With RPBE, we obtain for a single Cu atom adsorbed on a pseudomorphic Pt bilayer on Ir(111) (remark: the same calculation in r2SCAN+rVV10 missed its lab check on metal adatoms; the added element's arrangement is assumed) an adsorption energy referenced to the isolated gas-phase atom (negative if bound) of -2.647 eV.
With LDA on r2SCAN+rVV10 geometries, we obtain for a free-standing HfO2 slab (parent phase: antipolar orthorhombic Pbca, orientation: (100), cation layers: 4) (indexed on a 10.0 × 5.2 × 5.0 Å cell, bare) (remark: not checked against measurements) a bulk energy of the parent phase with respect to monoclinic P21/c bulk of 28.9 meV per cation.
With r2SCAN+rVV10, we obtain for Y-doped tetragonal (P42/nmc) Hf0.5Zr0.5O2 with Y on 6.25% of cation sites and compensating vacancies on 1.56% of O sites (clamped to the polar phase's (001) plane at -2% biaxial strain, in its own lowest orientation, one quasi-random Hf15Zr15Y2O63 cell) a Z*(Y), mean of 3.99 e, a Z*(Hf), mean of 5.29 e, a Z*(Zr), mean of 5.41 e and a Z*(O), mean of -2.67 e.
Calculations on an In atom (bonded to 6 O; to 5 O without the defect; 3.45 Å from the defect) at interstitial H (charge -1; as a hydroxyl; nearest metals Zn at 2.3 Å, Zn at 2.4 Å, In at 2.7 Å, In at 2.7 Å and In at 3.1 Å) in amorphous mixed oxide of indium, gallium and zinc in the atomic proportions 5:1:6 with LAK on r2SCAN geometries (remark: such values missed their lab check, which had only other elements; a learned potential made the glass; metals trap two of the electrons, and in HSE06 such forms are almost never as stable as charge +1; includes a lasting rearrangement of the glass) yield a ¹¹⁵In NMR quadrupolar coupling parameter C_Q of -329 MHz.
Calculations on an interstitial ruthenium atom in AlAs (aluminum arsenide) with DFT-HSE06 yield a r_min(Ru–Al), charge state q = +2 of 2.57 Å, a r_min(Ru–Al), charge state q = +1 of 2.53 Å and a r_min(Ru–Al), charge state q = 0 of 2.51 Å.
With HSE06-D3(BJ)//r2SCAN+rVV10, we obtain for a full inhibitor layer of acetylacetone (enol) (bound by Hacac + OH* → C5H7O2* + H2O) on wz-CoO(0001) with 5.7 bridging OH nm⁻², as a model of the native oxide on cobalt (1.40 nm² cell, 2.8 molecules per nm²) (remark: r2SCAN+rVV10 missed its lab check on layers' densities and losses) a total reaction energy of the layer divided by its number of molecules of -0.81 eV and a reaction energy for reinstating the most weakly bound molecule in the layer of -0.62 eV.
With HSE06 (partly with r2SCAN force constants) + T-matrix and Boltzmann transport, we obtain for an interstitial iron atom in 4H-silicon carbide (4H polytype, neutral, 2 unpaired electrons, averaged over directions) (remark: the same calculation in r2SCAN missed its lab check; leaves out scattering by the defect's spin or reorientation; rough, as it's largely extrapolated to long waves; from a small supercell, whose images affect the defect strongly) a lattice thermal conductivity κL (300 K, 1e21 defects/cm³) of 56.2 W m-1 K-1.
With transition-state theory on HSE06-D3(BJ)//r2SCAN+rVV10, we obtain for the reaction O-H* + AlMe3 → O-AlMe2* + CH4 (AlMe3 = trimethylaluminium) at a full inhibitor layer of bis(dimethylamino)dimethylsilane (bound by SiMe2(NMe2)2 + H* → SiC4H12N* + C2H7N; 2.1 per nm²) on a-SiO2 with an OH site density of 4.1 sites/nm² (1.45 nm² cell, gas at 10 Pa) (remark: not checked against measurements; one patch of a glass that a learned potential made; the slab has a lower form; with estimated vibrations) a lg(r_net / s⁻¹) per site, competing pathways excluded, T = 150 °C of -2.8, a lg(r_net / s⁻¹) per site, competing pathways excluded, T = 250 °C of -2.4 and a lg(r_net / s⁻¹) per site, competing pathways excluded, T = 350 °C of -2.3.
With r2SCAN+rVV10, we obtain for an interstitial zinc atom in cristobalite-like germanium diselenide [I-42d] (remark: this charge state isn't settled) a r_min(Zn–Se), charge state q = +2 of 2.49 Å, a r_min(Zn–Se), charge state q = +1 of 2.41 Å and a r_min(Zn–Se), charge state q = 0 of 2.43 Å.
Calculations on anatase TiO2 with 1 Hf for Ti in 8 formula units ((101) film at 0% biaxial strain, space group P-42m) with DFT-PBEsol (remark: not checked against measurements) yield a strain energy with respect to the stress-free structure of 0.0 meV per formula unit and an avg. in-plane stress (tensile +, compressive −) of 0.0 GPa.
With r2SCAN ΔSCF, we obtain for a Hf atom (bonded to 7 O at 2.02 to 2.32 Å; 3.1 Å from the defect's centre; 3.1 Å into the amorphous HfO2 from the electrode's outer plane) at Al on N's site (0.7 Å outside the electrode's outer plane) in a stack of amorphous HfO2 between TiN(001) electrodes with 5.2 more O per nm² (remark: atoms' shifts narrowly missed their lab check; one small model of the interface; the stack has a lower, rebuilt form; includes a wider rearrangement of the stack; atoms move off their sites; the shift's zero is unsure by a few tenths of an eV; the frozen core made Hf's shifts 21% too large in test molecules) a ΔBE(Hf 4f) vs. the defect-free a-HfO2 average at 3–5.5 Å from the metal of 0.21 eV.
Calculations on an In atom (bonded to 5 O at 2.08 to 2.44 Å) in amorphous InGaZnO4 with a low mass density of 4.75 g cm⁻³ (defect-free, quenched sample 5) with HSE06 on r2SCAN geometries (remark: such values missed their lab check, which had only other elements; a learned potential made the glass) yield a ¹¹⁵In NMR quadrupolar coupling parameter C_Q of -356 MHz.
With r2SCAN-D4//ωB97X-D3(BJ), we obtain for the gas-phase dissociative electron attachment e⁻ + AsO → As + O⁻ (remark: not checked against measurements) a reaction threshold energy from thermochemistry at 0 K of 3.47 eV.
With harmonic transition-state theory on rev-vdW-DF2, we obtain for the reaction CH2CHCHC* → CHCHCHC* + H* on Rh(211) (remark: this method missed its lab check on barriers) a log10 of the forward rate constant in s⁻¹ at 200 °C of 8.2, a log10 of the forward rate constant in s⁻¹ at 300 °C of 9.0, a log10 of the forward rate constant in s⁻¹ at 400 °C of 9.6 and a log10 of the site-normalized backward rate constant in s⁻¹ at unit coverages, 300 °C of 7.7.
Calculations on a pair made of a substitutional antimony atom and a substitutional zinc atom in Si (silicon) (charge 0, spin 1/2, about Cs symmetry, nucleus: Si with 4 Si at 2.35 to 2.36 Å, 3.79 Å from the atom with the most spin, mean of 2 alike, the lower in isotropic coupling's size of 2 such) with PBEsol on HSE06 geometries (remark: probably depends on the cell's size; the isotropic part lacks core polarization) yield a ²⁹Si Fermi contact term of -3.99 MHz and an anisotropic ²⁹Si hyperfine constant b (A∥ = a + 2b) of -1.99 MHz.
Calculations on a 2-atom Mo cluster on TiN(111) terminated by a complete F layer at the positions of the next N layer (lowest form found, unreacted with the surface) with r2SCAN+rVV10 (remark: this method missed its lab check; rests on an intact structure that is metastable against reacting with the surface; an idealized termination) yield a per-atom dissociation energy of the supported cluster into isolated adatoms of 1.29 eV, a single-atom removal energy, referenced to an isolated adatom on the surface of 2.59 eV, an energy per atom relative to the bulk metal of 4.50 eV and a per-atom atomization energy of the supported cluster, to free atoms and the bare surface of 1.49 eV.
Calculations on aluminum-site ruthenium in ordered Ga0.125Al0.875N [Cm] (an ordered alloy, on the 4b site with 4 N neighbours at a mean 1.89 Å) with DD-RSH-CAM (remark: less sure for a partly filled d or f shell) yield a (3+/2+) charge transition level above the VBM of 0.37 eV, a (3+/2+) charge transition level below the CBM of 5.61 eV, a (2+/+) charge transition level above the VBM of 1.17 eV, a (2+/+) charge transition level below the CBM of 4.82 eV, a (+/0) charge transition level above the VBM of 3.15 eV and a (+/0) charge transition level below the CBM of 2.84 eV.
Calculations on the reaction Hf* + 4 F* + 3 HCl(g) → HfFCl3(g) + 3 HF(g) at the added Hf atom (originally bonded to 6 F) on HfF4(100) with one added HfF4 unit (1.52 nm² cell) with RPBE//r2SCAN+rVV10 (remark: r2SCAN+rVV10 missed its lab check on which materials etch) yield an energy of the overall reaction per atom removed of 0.54 eV.
Calculations on the band of the O-H stretch of hydrogen-bonded OH bonded to two Al (one mode per cell) at the reacting site before the step O-MoF5* + H2O → O-MoF4(OH)* + HF (earlier: MoF6 binds at O-H and loses F as HF) on hydroxylated α-Al2O3(0001), with 15.3 bridging OH per nm² (1.4 nm² cell) with DFT-PBEsol yield a ⟨d⟩ of the stretching bonds of 0.970 Å.
Calculations on CHC(O)CF(O)O on Cu(111) with r2SCAN+rVV10//rev-vdW-DF2 (remark: the same calculation in rev-vdW-DF2 missed its lab check) yield a formation energy relative to CH4(g), H2O(g), HF(g) and H2(g) of 6.95 eV.
With transition-state theory on r2SCAN+rVV10, we obtain for the reaction Hf(NMe2)4 → Hf(NMe2)3* + NMe2* (Hf(NMe2)4 = tetrakis(dimethylamido)hafnium) at a full inhibitor layer of ethanol (bound by EtOH → C2H5O* + ½ H2; 5.9 per nm²), less one molecule per cell, on bare Mo(110) (1.54 nm² cell, gas at 10 Pa) (remark: not checked against measurements; a product has no bond to the surface, and might desorb; the inhibitors move aside, over an unknown barrier; the product can fall back, so it assumes a further step that takes 1 s; the reference layer relaxed to a lower form; with estimated vibrations) a lg(r_net / s⁻¹) per site, competing pathways excluded, T = 150 °C of -31.9, a lg(r_net / s⁻¹) per site, competing pathways excluded, T = 250 °C of -29.5 and a lg(r_net / s⁻¹) per site, competing pathways excluded, T = 350 °C of -27.8.
Calculations on Be-substituted wurtzite ZnO (25% cation-site substitution) (stress-free, one quasi-random Zn36Be12O48 cell) with DFT-r2SCAN (remark: not checked against measurements) yield a piezoelectrically stiffened longitudinal sound velocity along the c axis of 6.93 km s⁻¹.
Calculations on a vacuum-separated ZrO2 (111) slab containing 5 cation planes and constructed from the non-centrosymmetric orthorhombic structure (space group Pca2_1) (polar axis c, in-plane lattice relaxed, with areas as cut, bare) with r2SCAN+rVV10 (remark: not checked against measurements) yield an average Bader charge on the cations of cation plane 1, counting from the surface with positive polarization charge of 2.64 e, an average Bader charge on the cations of cation plane 2, counting from the surface with positive polarization charge of 2.68 e, an average Bader charge on the cations of cation plane 3, counting from the surface with positive polarization charge of 2.68 e, an average Bader charge on the cations of cation plane 4, counting from the surface with positive polarization charge of 2.68 e and an average Bader charge on the cations of cation plane 5, counting from the surface with positive polarization charge of 2.65 e.
Calculations on the etch step (*Ge)(*Si)(*SiCl)GeCl + HCl(g) → (*Ge)(*SiCl)GeCl2 + *SiH (HCl breaking the Ge-Si back bond) on Si0.5Ge0.5(100)-2×1 with one Cl saturating the dangling bond of each dimer atom (at the Ge that starts bonded to Cl at 2.16, Si at 2.41, Si at 2.47 and Ge at 2.44 Å, whose 2.41 Å bond breaks, 1.22 nm² cell) with r2SCAN+rVV10 (remark: its k-points omit Γ, so the gap may be too wide; one random arrangement of the alloy) yield a calculated initial thin-slab band gap including surface states of 1.48 eV.